Simulation summary

When the Sc-Ir-Co compound Sc2IrCo [P4/mmm, #123] is calculated with DFT-LDA, the E_f is -0.73 eV per atom.

When La6Co2Pt [P-31m] is calculated with DFT (PBEsol), the E_f is -0.25 eV per atom.

We ran DFT (PBEsol) on the Y-Mn-Co compound Y2MnCo3 [R-3m, #166] and found that its E_f is -0.16 eV per atom.

We ran AM05 on the Mg-Ti-Cu compound MgTi3Cu4 [R-3m, #166] (remark: doubtful: it includes the strain energy of another functional's geometry) and found that its E_f is -0.03 eV per atom.

We ran DFT (PBEsol) on TiAgCo2 [P4/mmm] and found that its E_f is -0.05 eV per atom.

When the La-Co-Al compound LaCoAl6 [P4/mmm, #123] is calculated with DFT (PBEsol), the E_f is -0.37 eV per atom.

We ran HSE06+D3(BJ) on hafnium gold bismuth antimonide (Hf4Au4BiSb3) [Fmm2, #42] and found that its E_f is -0.35 eV per atom.

When zirconium aluminum germanide (ZrAlGe) [Cmcm, #63] is calculated with rMS-RPBEl, the E_f is -0.60 eV per atom.

We ran MS-B86bl on Be3Hg3SeTe5 [P3m1] and found that its E_f is -0.25 eV per atom.

When the Pt-Hg compound Pt3Hg5 [Cmmm, #65] is calculated with r2SCAN-L, the E_f is 0.14 eV per atom.

When K2CdCl2Br2 [I4/mmm, #139] is calculated with SCAN, the E_f is -1.77 eV per atom.

When zirconium platinum germanide (Zr4Pt7Ge6) [Im-3m, #229] is calculated with DFT-LDA (remark: doubtful: it includes the strain energy of another functional's geometry), the E_f is -0.76 eV per atom.

We ran mBEEF on vanadium carbide (V3C) [Cmcm, #63] (remark: doubtful: it includes the strain energy of another functional's geometry) and found that its E_f is -0.39 eV per atom.

We ran r2SCAN+D3(BJ) on VSn4S6Se4 [P3m1] and found that its E_f is -0.58 eV per atom.

When the Sc-Pt-Ga compound Sc3Pt2Ga [Immm, #71] is calculated with DFT (PBEsol), the E_f is -1.04 eV per atom.

When cobalt rhodium hydride (CoRhH6) [R-3, #148] is calculated with r2SCAN meta-GGA, the E_f is 0.19 eV per atom.